DFT results

- NbGa3 (No. 139), +1.6% uniaxial strain along [001]: r²SCAN a-axis length 3.783 Å, c 8.860 Å, crystal density 7.913 g/cc, average nearest-neighbor distance 2.675 Å, min. Ga–1NN distance 2.675 Å, longest Ga bond length in the first coordination shell 2.913 Å [observed: unstrained NbGa3 (TiAl3 type (DO22), I4/mmm): a = 3.79 Å]